Simulation summary

intermetallic Mo6IrAu (Pm-3) by PET-OMAD-S (machine-learned potential) → lowest zone-center optical phonon frequency (negative if imaginary) 82.68 cm⁻¹
PbI2 (lead iodide), atomically thin sheet, strained +2% along both in-plane axes by TPSS → lowest zone-center optical phonon frequency (negative if imaginary) 54.01 cm⁻¹
AlAsO4 (aluminum arsenate) (I-4), uniaxial strain ∥ [001]: -3% by GGA-PBEsol → lowest zone-center optical phonon frequency (negative if imaginary) 138.1 cm⁻¹, mean clamped-ion dielectric constant 2.454, n_∞ (orientational average) 1.567, signed birefringence (n_ε − n_ω) -0.003 [experiment: unstrained AlAsO4 (trigonal, P3121): refractive index = 1.596 (at 589.6 nm)]
SnZnTe2 (tin zinc telluride), atomically thin sheet by GGA-PBE → lowest zone-center optical phonon frequency (negative if imaginary) 27.37 cm⁻¹
intermetallic NbCoAl10 (R-3) by PET-OMat-S (machine-learned potential) → lowest zone-center optical phonon frequency (negative if imaginary) 100.6 cm⁻¹
Mg2PCl (R3m) by SevenNet-l3i5+D3(BJ) (machine-learned potential) → lowest zone-center optical phonon frequency (negative if imaginary) 66.85 cm⁻¹
intermetallic Al3Cu5 (P2/m) by SevenNet-0 (machine-learned potential) → lowest zone-center optical phonon frequency (negative if imaginary) 85.15 cm⁻¹
Cs2IBr (R-3m) by GGA-PBE → lowest zone-center optical phonon frequency (negative if imaginary) 40.21 cm⁻¹, mean clamped-ion dielectric constant 2.615
Zn2SSe (P-4m2), (100) biaxial strain, ε_∥ = +3%, ε_⊥ = 0 by GGA-PBEsol → lowest zone-center optical phonon frequency (negative if imaginary) 74.16 cm⁻¹
PtSe2 (platinum diselenide), atomically thin sheet, strained +1.5% along both in-plane axes by PET-MAD-S 1.6 (machine-learned potential) → lowest zone-center optical phonon frequency (negative if imaginary) 160.8 cm⁻¹
LaFeSi (lanthanum iron silicide) (P4/nmm), uniaxial strain ∥ [110]: +1% by MACE-MPA-0 (machine-learned potential) → lowest zone-center optical phonon frequency (negative if imaginary) 82.04 cm⁻¹
hcp rhenium (P63/mmc), uniaxial strain ∥ [1-100]: +0.8% by GGA-PBE (remark: doubtful) → lowest zone-center optical phonon frequency (negative if imaginary) 87.03 cm⁻¹
WMoTe4 (tungsten molybdenum telluride) (P-6m2) by PET-OMat-S+D3(BJ) (machine-learned potential) → lowest zone-center optical phonon frequency (negative if imaginary) 27.28 cm⁻¹
CaC6 (Pm-3m) by MACE-MPA-0 (machine-learned potential) → lowest zone-center optical phonon frequency (negative if imaginary) -370.1 cm⁻¹
AgAlH4 (silver aluminum hydride) (I41/a), constrained to the NaAlH4 lattice by PET-MAD-S 1.6 (machine-learned potential) → lowest zone-center optical phonon frequency (negative if imaginary) -98.95 cm⁻¹
BaTiO3 (Amm2) by GGA-PBEsol → lowest zone-center optical phonon frequency (negative if imaginary) -77.14 cm⁻¹, mean clamped-ion dielectric constant 6.033, n_∞ (orientational average) 2.456 [experiment: refractive index = 2.395 (orthorhombic, at 589 nm, least principal value); BaTiO3 (P4mm): electronic permittivity = 5.8 (square of refractive index)]
In4Se3S (P3m1) by PET-MAD-S 1.6+D3(BJ) (machine-learned potential) → lowest zone-center optical phonon frequency (negative if imaginary) 18.71 cm⁻¹
4H-silver (P63/mmc) by GGA-PBEsol → lowest zone-center optical phonon frequency (negative if imaginary) 52.55 cm⁻¹
PbGe (lead germanide) (P-3m1) by GGA-PBE → lowest zone-center optical phonon frequency (negative if imaginary) 14.06 cm⁻¹
Mg2ZrTiS6 (magnesium zirconium titanium sulfide) (R3) by PET-OMAD-S (machine-learned potential) → lowest zone-center optical phonon frequency (negative if imaginary) 92.62 cm⁻¹
Mg2ZnO3 (P-3m1), -3.6% uniaxial strain along [0001] by r²SCAN → lowest zone-center optical phonon frequency (negative if imaginary) 157.7 cm⁻¹, mean clamped-ion dielectric constant 3.442, n_∞ (orientational average) 1.855, signed birefringence (n_ε − n_ω) -0.041
CrRuO3 (R3c) by PET-OMat-S (machine-learned potential) (remark: not the ground state) → lowest zone-center optical phonon frequency (negative if imaginary) 159.2 cm⁻¹
CsCl-type LaMg, (110) biaxial strain, ε_∥ = +1%, ε_⊥ = 0 by GGA-PBE → lowest zone-center optical phonon frequency (negative if imaginary) 185.0 cm⁻¹
rock-salt silicon carbide (Fm-3m), (001) biaxial strain, ε_∥ = +3%, ε_⊥ = 0 by PET-OMat-S (machine-learned potential) → lowest zone-center optical phonon frequency (negative if imaginary) 223.3 cm⁻¹